DFT results

r2SCAN predicts that an Mg atom inserted into amorphous LaAlO3 (q = +2, mean over supercells) (remark: a learned potential made the glass) has a Bader charge of magnesium (Mg) at the saddle point of the diffusion hop of 1.73 e, a total magnetization at the diffusion saddle point of 0 μ_B, a nearest-neighbor distance of Mg at the transition state of migration of 1.88 Å and a strain energy of the amorphous host at the migration saddle point of 4.70 eV.
r2SCAN on r2SCAN+rVV10 geometries gives a Mg atom (bonded to 3 O of the surface) of the adsorbed product of the step O-H* + O-Mg(C5H5)* → (O)2Mg* + CpH (earlier: MgCp2 binds at O-H and loses Cp as CpH) on hydroxylated MgO(111) surface with 13.1 bridging OH groups per nm² (adsorption density 1.09 nm⁻²) (remark: the product may have lower forms) a ground-state Bader charge of Mg of 1.61 e, a final-state Bader charge of Mg, including the core-hole charge of 2.08 e and an adsorbate Bader electron gain in the core-hole state (overstates charge transfer) of 0.53.